Task: estimate the PET-OMat-S (machine-learned potential) result for a neutral Hf-site vacancy in rock salt hafnium(IV) carbide (Fm-3m) (32-atom supercell, Hf-rich conditions).
Answer: formation energy 8.9 eV

Q: What does PET-OMat-S (machine-learned potential) give for Zn5S3Se2 (C2)?
A: The heat of formation is -0.8 eV per atom.

Task: estimate the GGA-PBEsol result for AgLiCl2 (Pmmn).
Answer: static dielectric constant κ 19

Q: What does DFT-LDA give for a (11-20)-oriented surface of AlScN2 (R3m) (4.8 Å slab)?
A: The average distance from each atom to its closest neighbor is 1.881 angstrom, the separation of the film's two opposite outermost atomic planes is 3.380 angstrom and the minimum distance between any two atoms is 1.801 angstrom.